Calculated properties

| Crystal | Space group | System | Theory | Remark | Result |
|---|---|---|---|---|---|
| anti-aligned ZrSe2 bilayer in the AbC AcB registry | - | biaxial strain of -4%, stacking sequence read from the bottom up, capital letters denote anions | r2SCAN+rVV10 | not checked against measurements | theoretical band gap 0.17 eV |
| elementary step HCO* → CH* + O* on O-covered Ir(111) with 7.8 preadsorbed O atoms per nm² | - | surface cell area 1.03 nm² | RPBE//rev-vdW-DF2 | not checked against measurements | reaction energy (each species adsorbed separately) 1.02 eV |
| the aqueous half-reaction [SnCl4(OH)2]²⁻ + 2 H⁺ + 2 e⁻ ⇌ [SnCl4]²⁻ + 2 H2O | - | - | ωB97M-V/C-PCM//B3LYP-D4 with no outer waters | the same calculation in ωB97M-V/SMD missed its lab check | standard reduction potential vs SHE 0.36 V |
| Cr on Hf's site in free-standing monolayer 1T-HfS2 | - | - | dielectric-dependent range-separated hybrid r2SCAN | depends on the cell's size; the defect holds the carrier little better than the perfect sheet does; such values missed their lab check | transition level above valence band (+2/+1) -0.07 eV; transition level below conduction band (+2/+1) 3.12 eV; transition level relative to the vacuum level (+2/+1) -7.56 eV |
| gaseous RuCl(CO)⁻ | - | triplet, anion of: carbonylchlororuthenium | ωB97X-D3(BJ) | - | Hirshfeld charge on the Ru atom -0.01 e; Hirshfeld charge on the Cl atom -0.54 e; Hirshfeld charge on the carbonyl ligand -0.46 e; Hirshfeld spin population on the Ru atom 1.99; Hirshfeld spin population on the Cl atom 0.03; Hirshfeld spin population on the carbonyl ligand -0.01 |
| HfF4(100) with a single HfF4 unit added | - | ligand transfer F* + SiCl4 → Cl* + SiFCl3, which hands Cl to the added Hf atom (originally bonded to 6 F), 1.52 nm² surface cell | transition-state theory on rev-vdW-DF2//r2SCAN+rVV10 | r2SCAN+rVV10 missed its lab check on barriers | log10 of the rate of crossing the barrier in s⁻¹ (from the gas at 1 Torr, per free site, 150 °C) -3.8; log10 of the rate of crossing the barrier in s⁻¹ (from the gas at 1 Torr, per free site, 250 °C) -3.1; log10 of the rate of crossing the barrier in s⁻¹ (from the gas at 1 Torr, per free site, 350 °C) -2.5; log10 of the rate constant of crossing the barrier in s⁻¹ (from the adsorbed state, 150 °C) 3.9; log10 of the rate constant of crossing the barrier in s⁻¹ (from the adsorbed state, 250 °C) 5.3; log10 of the rate constant of crossing the barrier in s⁻¹ (from the adsorbed state, 350 °C) 6.3 |
| wurtzite Al0.67Sc0.33N(0001) film sandwiched between two Pt(111) electrodes under short-circuit boundary conditions | - | 8 cation planes thick, ordered alloy with zigzag chains of the rarer cation, fcc Pt strained to fit the film, abrupt single-domain model, with Mg in place of all the outermost cations at its top interface, polarized away from the top interface | PBEsol on r2SCAN+rVV10 geometries | not checked against measurements | shift of the top interface's electron barrier from the stoichiometric interface's 0.23 eV |
| clean cobalt (0001) surface | - | tetrakis(dimethylamido)hafnium adsorbed on a full inhibitor layer of (dimethylamino)trimethylsilane (bound by SiMe3(NMe2) → SiC5H14N* + ½ H2; 2.0 per nm²), less one molecule per cell,, 1.47 nm² supercell | optB88-vdW//r2SCAN+rVV10 | not checked against measurements | molecular adsorption energy (negative if bound) -1.37 eV |
| amorphous HfO2 with 6.7 OH per nm² | - | reaction O-H* + HfCl4 → O-HfCl3* + HCl at a full inhibitor layer of (dimethylamino)trimethylsilane (bound by SiMe3(NMe2) + H* → SiC3H9* + C2H7N; 2.5 per nm²), 1.19 nm² cell, gas at 10 Pa | transition-state theory on optB88-vdW//r2SCAN+rVV10 | not checked against measurements; one patch of a glass that a learned potential made; with estimated vibrations | log10 of the net rate per site in s⁻¹, ignoring competing reactions (150 °C) 1.4; log10 of the net rate per site in s⁻¹, ignoring competing reactions (250 °C) 0.7; log10 of the net rate per site in s⁻¹, ignoring competing reactions (350 °C) 0.3 |
| SiO2 on strained Si0.5Ge0.5(001), lattice-matched in-plane to Si | - | Si dangling bond (backed by two Si and one Ge, a model of the Pb1 centre) near the interface, 1.0 Å into the Si0.5Ge0.5 from interface 1, total charge +1, reaction: Si-H + H on an anion → bare Si + H2 | DFT (r2SCAN) | one path at one site in one model; the products have a lower arrangement; a lower spin state wasn't relaxed; the same calculation in HSE06 missed its lab check | energy of the final state relative to the neutral dangling bond alone, H2 in the gas and a hole at the valence edge of Si0.5Ge0.5 0.51 eV |
| GaAs | F-43m | ordered alloy with B on 1 of 8 Ga sites, neutral Ga7BAs8 cell of symmetry F-43m, in tension along [111], other stresses relaxed | DFT (r2SCAN) | not checked against measurements; earlier instabilities weren't tested | ideal tensile strength (first peak of the true stress) 9.93 GPa; engineering tensile strain at the peak stress 8.8 %; change in the ideal tensile strength from the pure host's -24.5 % |
| pristine α-Al2O3(0001) | - | reaction AlCl3(NH3)2* + 3 H* (on O) → Al vacancy holding 3 H + AlCl3(NH3)2(g) at a top Al atom (originally bonded to 3 O), 1.37 nm² surface cell | HSE06-D3(BJ)//r2SCAN+rVV10 | not checked against measurements; a state may be metastable | desorption energy of the etch product 3.47 eV |
| Ge dangling bond back-bonded to three Ge atoms near the GeO2/Ge(001) interface | - | 1.5 Å into the Ge from interface 2, total charge 0, reaction: Ge• + H2 → Ge-H + H | DFT (r2SCAN) | one path at one site in one model; the released atom ends up bonded, not free; the reactants have a lower arrangement; not checked against measurements | forward barrier 0.77 eV |
| amorphous InGaZnO4 cooled from the melt at 270 K/ps | - | O atom (bonded to 2 In and 1 Zn; to 2 In and 2 Zn without the defect; 2.32 Å from the defect) at an O vacancy holding one H (charge -1; as H on metal; the missing O was bonded to 2 In and 1 Ga; nearest metals Zn at 1.7 Å, In at 2.0 Å, In at 2.5 Å, Zn at 3.0 Å and Ga at 3.5 Å) | LAK on r2SCAN geometries | such values missed their lab check; a learned potential made the glass; it may ionize in a larger cell; metals trap two of the electrons, and in HSE06 such forms are almost never as stable as charge +1 | quadrupole coupling C_Q of ¹⁷O 5.88 MHz |
| (101) surface of α-cristobalite SiO2 with a single-silanol density of 4.9 nm⁻² | - | C atom (in C7H12NOZr; bonded to 3 H and N; one of 2 alike) of the adsorbed product of the step O-Zr(C5H5)(NMe2)2* + H2O → O-Zr(C5H5)(NMe2)(OH)* + HNMe2 (earlier: ZrCp(NMe2)3 binds at O-H and loses NMe2 as HNMe2), adsorbed at a surface density of 0.61 × 10¹⁴ per cm² | r2SCAN on r2SCAN+rVV10 geometries | the product may have lower forms | Bader charge of C (ground state) 0.40 e; Bader charge of C (with the core hole, counting its charge) -0.76 e; adsorbate's gain of Bader electrons with the core hole (which overstates the charge transfer) 0.09; range of the initial-state C 1s shifts over the like atoms (highest less lowest) 0.08 eV |
| Ruddlesden-Popper Sr4Ti3O10 with 1 Hf for Ti in 2 formula units | - | stress-free, space group C2/m, the ideal Ruddlesden-Popper cell's axes a ≤ b, single domain at 0 K and fixed strain | r2SCAN+rVV10 with PBEsol's Born charges and ε∞ | this method missed its lab check | mean static permittivity 120; static permittivity along a 158; static permittivity along b 158; static permittivity along c 43.5 |
| reaction of adsorbed HCl with adsorbed O to give adsorbed OH and adsorbed Cl on the (110) surface of RhAl terminated by both Al and Rh | - | - | r2SCAN+rVV10//rev-vdW-DF2 | the same calculation in rev-vdW-DF2 missed its lab check; no saddle, as the path falls straight to the products; the top lies below the separated reactants or products | energy of the proposed path's top above the separately adsorbed reactants -0.16 eV |
| hydrolysis of the In–P bond in the InP cluster model In(OH)2(H2O)-PH2 by H2O in aqueous solution | - | 1 further explicit water, in pure water, hydrolysis | LC-ωPBE-D3(BJ)/SMD//B3LYP-D4 | this method missed its lab check; the metal has fewer neighbors than in many solids, so may react far more easily than its film; the metal may hold too few waters; ωB97M-V's barriers on metals are below measured ones | Gibbs energy barrier at 25 °C (largest rise from the reactants or any minimum reached first) 82.4 kJ/mol; log10 of the Eyring rate per bond in s⁻¹ (25 °C, in pure water) -1.6 |
| an isolated pair of neutral Nb and Cs atoms | - | lowest electronic state found | scalar-relativistic r2SCAN | - | energy of the next electron configuration found above the lowest (1.2 Å apart) 0.87 eV; energy of the next electron configuration found above the lowest (1.3 Å apart) 0.69 eV; energy of the next electron configuration found above the lowest (1.4 Å apart) 0.48 eV; energy of the next electron configuration found above the lowest (1.5 Å apart) 1 eV; energy of the next electron configuration found above the lowest (1.8 Å apart) 0.98 eV; energy of the next electron configuration found above the lowest (2 Å apart) 0.40 eV |
| gas-phase electron-impact dissociative ionization HfF4 + e⁻ → F⁺ + HfF3 + 2e⁻ | - | - | r2SCAN-D4//ωB97X-D3(BJ) | not checked against measurements | thermochemical threshold energy at 0 K 24.43 eV |
| single Mo adatom on clean NiSi(010) (Pnma setting with b as the shortest axis) | - | - | RPBE | the same calculation in r2SCAN+rVV10 missed its lab check on metal adatoms; the thin slab distorts; the surface is metastable, as it has a lower form | adsorption energy from the free atom (negative if bound) -4.987 eV |
| gaseous SiH3(CF3) | - | name: (trifluoromethyl)silane | CCSD(T)//ωB97X-D3(BJ) | not checked against measurements | vertical ionization energy 12.44 eV |
| N(CH3)2* + N2H4* → HN(CH3)2* + NH2NH* on W(110) | - | - | RPBE//rev-vdW-DF2 | - | activation barrier from the separately adsorbed reactants 0.53 eV |
| diamond cubic Si | Fd-3m | interstitial Os, charge -1, spin 1/2, about D2d symmetry, nucleus: Si with 4 Si at 2.35 to 2.36 Å, 5.95 Å from the atom with the most spin, mean of 8 alike | hybrid DFT (HSE06) | the isotropic part lacks core polarization | principal ²⁹Si hyperfine value (smallest in size) -5.92 MHz; principal ²⁹Si hyperfine value (middle in size) -6.08 MHz; principal ²⁹Si hyperfine value (largest in size) -7.85 MHz |
| subsurface interstitial H under the Cu(100) surface | - | 1.7 H atoms/nm², most stable site 2.15 to 4.3 Å deep | rev-vdW-DF2 | - | vibrational frequency of H in the fixed host (lowest of three modes) 675 cm⁻¹; vibrational frequency of H in the fixed host (middle of three modes) 706 cm⁻¹; vibrational frequency of H in the fixed host (highest of three modes) 710 cm⁻¹ |
| 4H-SiC | - | interstitial cobalt atom, total spin moment of 1 μB in the 0 charge state and 0 μB in the -1 charge state | DFT (r2SCAN) | one charge is never the lowest (negative U) | mass-weighted displacement ΔQ between the charge states (0/-1) 0.81 amu^½ Å; largest displacement of an atom between the charge states (0/-1) 0.06 Å |
| amorphous In-Ga-Zn-O (In:Ga:Zn = 3:2:1) | - | In atom (bonded to 5 O; 3.96 Å from the defect) at an O vacancy holding one H (charge -1; as H on metal; the missing O was bonded to 2 In, 1 Ga and 1 Zn; nearest metals Ga at 2.1 Å, In at 2.1 Å, Zn at 2.4 Å, In at 2.5 Å and In at 3.6 Å) | LAK on r2SCAN geometries | such values missed their lab check, which had only other elements; a learned potential made the glass; metals trap two of the electrons, and in HSE06 such forms are almost never as stable as charge +1; includes a lasting rearrangement of the glass | quadrupole coupling C_Q of ¹¹⁵In 235 MHz |
| gas-phase dissociative ionization e⁻ + Zr(NMe2) → Zr⁺ + NMe2 + 2 e⁻ | - | - | B2GP-PLYP-D3(BJ)//ωB97X-D3(BJ) | not checked against measurements; a ground state's spin is unsure; an atom's spin-orbit lowering may be too small | thermochemical threshold energy at 0 K 10.06 eV |
| gas-phase dissociation AsH2(vinyl) → AsH2 + C2H3 | - | - | CCSD(T)//ωB97X-D3(BJ) | not checked against measurements | bond dissociation energy at 0 K 3.00 eV |
| N DB with two Si back bonds near the Si2N2O/(001) Si interface | - | 0.9 Å into the amorphous Si2N2O from interface 1, total charge 0, reaction: N-H → bare N + H in a nearby bond | HISS + transition-state theory with a kT/h prefactor | one path at one site in one model; the bonds that change differ from those named; not checked against measurements | log10 of the zero-point-corrected forward rate per second (at 125 °C) -21.3; log10 of the zero-point-corrected forward rate per second (at 400 °C) -7.1 |
| the gas-phase dissociative electron attachment e⁻ + BiS → Bi⁻ + S | - | - | B2GP-PLYP-D3(BJ)//ωB97X-D3(BJ) | not checked against measurements | thermochemical threshold energy at 0 K 2.22 eV |
| WF6 on an otherwise clean Ti(0001) surface | - | molecular adsorption, coverage 0.84 nm⁻² | r2SCAN+rVV10 | partly dissociated, with a bond stretched by over 18%; the slab's magnetism is unchecked; the slab's magnetism is probably much exaggerated; at best metastable, as a reacted form is lower in r2SCAN+rVV10 | deformation energy of the surface 0.11 eV; deformation energy of the adsorbate 4.45 eV; interaction energy of the deformed adsorbate and surface -7.72 eV; nonlocal dispersion term of the adsorption energy -0.36 eV |